Compound  System  Theory  Remark  Cu 2p3/2 core-level binding energy (CLBE, Fermi-level reference, aligned to one measured peak) [eV]  XPS chemical shift of Cu 2p3/2 from the substrate component [eV]
clean Cu(111) surface  surface Cu atom (bonded to 9 Cu, and to Cl of the adsorbate; level with the adsorbate-free surface's top heavy atom; one of 4 alike) beside reacted Si(nPr)Cl3 (split into C3H7Cl2Si (on Cu) and Cl (on Cu)), coverage 1.14 per nm²  PBEsol ΔSCF on r2SCAN+rVV10 geometries  its lab check passed, but had no case like this; other products may be lower  932.58  -0.23